DFT results

Q: What does DFT-PBEsol give for TiZrLi4O6 in C2?
A: The average distance between Zr and its 6 nearest neighbours is 2.085 Å and the average distance between Ti and its 6 nearest neighbours is 1.974 Å.

Task: estimate the DFT-r2SCAN result for Sn4ZrHf3S16 in P2/m.
Answer: average distance between Zr and its 6 nearest neighbours 2.584 Å and average distance between Hf and its 6 nearest neighbours 2.556 Å